Simulation summary

With DFT (r2SCAN), we obtain for an O atom (bonded to 2 In and 1 Ga at 1.80 to 2.16 Å) in amorphous In-Ga oxide (In:Ga = 1:1) (defect-free, quenched sample 5) (remark: such values missed their lab check; a learned potential made the glass) a nuclear quadrupole coupling constant C_Q of ¹⁷O of 5.30 MHz and a η (EFG) of 0.61.
Calculations on an O atom (bonded to 2 Ga and 2 Zn at 1.91 to 2.13 Å) in amorphous phase of In-Ga-Zn-O with 2:3:1 cation stoichiometry (undefected host, quenched structure no. 8) with HSE06 on r2SCAN geometries (remark: such values missed their lab check; a learned potential made the glass) yield a nuclear quadrupole coupling constant C_Q of ¹⁷O of 3.74 MHz.
With DFT (r2SCAN), we obtain for an O atom (bonded to 1 In and 3 Zn at 1.96 to 2.18 Å) in amorphous phase of In-Ga-Zn-O with 1:1:4 cation stoichiometry (undefected host, quenched structure no. 5) (remark: such values missed their lab check; a learned potential made the glass) a nuclear quadrupole coupling constant C_Q of ¹⁷O of -1.37 MHz and a η (EFG) of 0.88.
With DFT (r2SCAN), we obtain for an O atom (bonded to 2 In and 2 Zn; 3.84 Å from the defect) at interstitial H (charge +1; as a hydroxyl; nearest metals In at 2.5 Å, Ga at 2.5 Å, In at 2.6 Å, In at 2.7 Å and Zn at 2.8 Å) in amorphous In-Ga-Zn oxide (In:Ga:Zn = 3:1:2) (remark: such values missed their lab check; a learned potential made the glass) a nuclear quadrupole coupling constant C_Q of ¹⁷O of -2.33 MHz and a η (EFG) of 0.24.
With HSE06 on r2SCAN geometries, we obtain for an O atom (bonded to 1 Ga and 3 Zn; to 2 Ga and 2 Zn without the defect; 1.87 Å from the defect) at an O vacancy (charge +2; the missing O was bonded to 4 Zn; nearest metals Zn at 1.9 Å, Zn at 2.1 Å, Zn at 2.4 Å, Zn at 3.0 Å and Zn at 3.3 Å) in a-GaZnO (Ga:Zn = 1:2) (remark: such values missed their lab check; a learned potential made the glass; the sign means little, as η is near 1) a nuclear quadrupole coupling constant C_Q of ¹⁷O of -2.82 MHz.
Calculations on an O atom (bonded to 3 In and 1 Zn at 1.97 to 2.33 Å) in a-InZnO (In:Zn = 2:1) (undefected host, quenched structure no. 7) with HSE06 on r2SCAN geometries (remark: such values missed their lab check; a learned potential made the glass) yield a nuclear quadrupole coupling constant C_Q of ¹⁷O of 1.11 MHz.
With HSE06 on r2SCAN geometries, we obtain for an O atom (bonded to 1 In and 2 Ga; 2.95 Å from the defect) at an O vacancy (charge 0; the missing O was bonded to 1 In and 3 Zn; nearest metals In at 1.4 Å, Zn at 1.9 Å, Zn at 2.0 Å, Zn at 2.2 Å and Zn at 3.2 Å) in amorphous phase of In-Ga-Zn-O with 2:1:3 cation stoichiometry (remark: such values missed their lab check; a learned potential made the glass) a nuclear quadrupole coupling constant C_Q of ¹⁷O of 4.58 MHz.
Calculations on an O atom (bonded to 2 In and 1 Ga at 1.90 to 2.22 Å) in a-InGaO (In:Ga = 2:1) (undefected host, quenched structure no. 8) with HSE06 on r2SCAN geometries (remark: such values missed their lab check; a learned potential made the glass) yield a nuclear quadrupole coupling constant C_Q of ¹⁷O of 2.88 MHz.